Calculated properties

ordered NbMoS1.5SeTe1.5 (Pm, No. 6)
functional: SCAN
near-Fermi-level density of states (DOS, window half-width ≈ 0.4 eV): 0.395 states/eV per atom

SnZrTe4 (P2/m, No. 10), neutral Sn interstitial, 24-atom supercell
functional: PBE+D3(BJ)
near-Fermi-level density of states (DOS, window half-width ≈ 0.4 eV): 0.447 states/eV per atom

NiPdCo (P3m1, No. 156), neutral Pd vacancy defect, 27-atom supercell
functional: r2SCAN+rVV10
near-Fermi-level density of states (DOS, window half-width ≈ 0.4 eV): 1.015 states/eV per atom
DOS spin polarization near EF: -70.22 %
net spin magnetic moment per cell: 26.29 μB
maximum spin magnetic moment on a single atom: 2.122 μB

ordered Hf0.5Zr0.5N (Pm, No. 6), C-on-N substitution (site 2 of 6), 16.7% C-doped
functional: PBEsol
near-Fermi-level density of states (DOS, window half-width ≈ 0.4 eV): 0.287 states/eV per atom

ordered HgS0.2Te0.8 (R3m, No. 160), Cl-on-Te substitution (site 3 of 4), 8.33% Cl-doped
functional: PBE
remark: doubtful
near-Fermi-level density of states (DOS, window half-width ≈ 0.4 eV): 0.110 states/eV per atom

nonacobalt octasulfide (I4/mmm, No. 139), Fe-on-Co substitution (7-fold site), on 1 of 18 sublattice sites
functional: WC
remark: doubtful
near-Fermi-level density of states (DOS, window half-width ≈ 0.4 eV): 0.479 states/eV per atom

Mg2YLu3 (C2)
functional: PBEsol
near-Fermi-level density of states (DOS, window half-width ≈ 0.4 eV): 1.260 states/eV per atom
ΔE_mix vs. R32 MgY2 and R32 MgLu2: 4.911 meV per atom

Re2VAl (F-43m, No. 216)
functional: PBE
near-Fermi-level density of states (DOS, window half-width ≈ 0.4 eV): 0.907 states/eV per atom
ΔE_mix vs. Fm-3m AlRe3 and Fm-3m AlV3: -88.01 meV per atom

Nb5C2N3 (P-6m2)
functional: PBE
near-Fermi-level density of states (DOS, window half-width ≈ 0.4 eV): 0.410 states/eV per atom

HfMoCN (P3m1), neutral N vacancy, 36-atom cell
functional: PBEsol
near-Fermi-level density of states (DOS, window half-width ≈ 0.4 eV): 0.418 states/eV per atom

WZrS3Se (P3m1)
functional: PBE
near-Fermi-level density of states (DOS, window half-width ≈ 0.4 eV): 0.214 states/eV per atom

zirconium mononitride (P63/mmc, No. 194), P-on-N substitution, 12.5% P-doped
functional: PBE
remark: doubtful: the k-mesh, or the interpolation on it, may be too coarse
near-Fermi-level density of states (DOS, window half-width ≈ 0.4 eV): 0.382 states/eV per atom

Ni6PtFe (Fm-3m, No. 225)
functional: PBEsol
near-Fermi-level density of states (DOS, window half-width ≈ 0.4 eV): 1.150 states/eV per atom
DOS spin polarization near EF: -57.00 %
maximum spin magnetic moment on a single atom: 2.975 μB

ordered TiNiSn0.5Si0.5 (Pmn21, No. 31)
functional: PBEsol
near-Fermi-level density of states (DOS, window half-width ≈ 0.4 eV): 0.629 states/eV per atom

ReTi2B2 (P4/mbm, No. 127)
functional: PBEsol
near-Fermi-level density of states (DOS, window half-width ≈ 0.4 eV): 0.289 states/eV per atom

AlNaSi (P4/nmm, No. 129), Mg-on-Na substitution, 6.25% Mg-doped
functional: r2SCAN+D4
near-Fermi-level density of states (DOS, window half-width ≈ 0.4 eV): 0.117 states/eV per atom

W2HfGeO8 (Immm, No. 71)
functional: vdW-DF-cx
near-Fermi-level density of states (DOS, window half-width ≈ 0.4 eV): 0.308 states/eV per atom

tantalum diselenide, 2D form
functional: r2SCAN
remark: doubtful
near-Fermi-level density of states (DOS, window half-width ≈ 0.4 eV): 0.628 states/eV per atom

HfCrSr2O6 (Fm-3m, No. 225), Sc-on-Cr substitution, on 1 of 4 sublattice sites
functional: r2SCAN
near-Fermi-level density of states (DOS, window half-width ≈ 0.4 eV): 0.183 states/eV per atom
DOS spin polarization near EF: 94.69 %
net spin magnetic moment per cell: 5 μB
maximum spin magnetic moment on a single atom: 1.754 μB

TiPd4Te6Se4 (P3m1)
functional: r2SCAN+rVV10
near-Fermi-level density of states (DOS, window half-width ≈ 0.4 eV): 0.455 states/eV per atom

ordered Sn0.5Ge0.5 (F-43m, No. 216)
functional: LDA
near-Fermi-level density of states (DOS, window half-width ≈ 0.4 eV): 0.062 states/eV per atom

PtPd2 (P-3m1)
functional: PBE
remark: doubtful
near-Fermi-level density of states (DOS, window half-width ≈ 0.4 eV): 1.594 states/eV per atom

Rh3Si2 (P-3m1, No. 164), Fe-on-Rh substitution (12-fold site), on 1 of 18 sublattice sites
functional: r2SCAN+rVV10
near-Fermi-level density of states (DOS, window half-width ≈ 0.4 eV): 0.238 states/eV per atom
DOS spin polarization near EF: -6.77 %
net spin magnetic moment per cell: 1.762 μB
maximum spin magnetic moment on a single atom: 1.964 μB

VMoSeTe3 (P3m1, No. 156), Sb-on-Te substitution (site 1 of 3), on 1 of 12 sublattice sites
functional: LDA
near-Fermi-level density of states (DOS, window half-width ≈ 0.4 eV): 0.565 states/eV per atom
DOS spin polarization near EF: -11.73 %
net spin magnetic moment per cell: 2.892 μB
maximum spin magnetic moment on a single atom: 0.918 μB